DFT-PBEsol predicts that monoclinic Fe1 S4 V2 (C2/m, No. 12) has a computed VBM–CBM gap of 0.0 eV.
HISS gives the hexagonal Li2 Si1 Zn1(0001) surface (P6_3/mmc, No. 194) (4.1 Å slab) a computed VBM–CBM gap of 0.5 eV.
DFT-HSE06 gives Ru5Ir (P-62m) a computed VBM–CBM gap of 0.0 eV.
DFT-r2SCAN gives the (100) surface of BaO4 (C2/c) (4.9 Å film) (remark: doubtful: the gap is so narrow that the bands may be crossed or inverted) a computed VBM–CBM gap of 0.1 eV.